First-principles data

crystal	space group	system	theory	remark	result
Si2ON2	Cmc21	Si vacancy	r2SCAN with HSE06 band edges	further charges may be stable	(-3/-4) defect level above the top of the valence band 4.43 eV; (-3/-4) defect level below the bottom of the conduction band 2.17 eV
zirconium phosphate tungstate	Pbcn, orthorhombic	Co on the Zr site	r2SCAN with HSE06 band edges	further charges may be stable	ZPL for capture of a valence-band hole (initial charge state -2) 3.35 eV; reorganization energy for hole capture by the q = -2 defect 0.82 eV; mean phonon energy Eph for capture of a hole by the -2 charge state 99 meV; Huang–Rhys factor S (lower bound, hole capture, q = -2) 8.3; classical barrier for nonradiative hole capture in charge state -2 1.94 eV; peak photon energy emitted if hole capture by the -2 charge state is radiative 2.53 eV
Ca2Ge3O8	C2/m	Co on Ge's site, site 2a at 0 0 0	HSE06 hybrid DFT	-	(+1/0) defect level above the top of the valence band 0.09 eV; (+1/0) defect level below the bottom of the conduction band 4.97 eV; (0/-1) defect level above the top of the valence band 2.05 eV; (0/-1) defect level below the bottom of the conduction band 3.01 eV; (-1/-2) defect level above the top of the valence band 4.23 eV; (-1/-2) defect level below the bottom of the conduction band 0.83 eV
Ca1 O12 Sn4 Sr3(010) surface	Pm, monoclinic	outermost layer Sr₂O₂, subsurface 2 O, from the bulk band edges	HSE06 hybrid DFT	-	conduction band minimum below the vacuum level 1.40 eV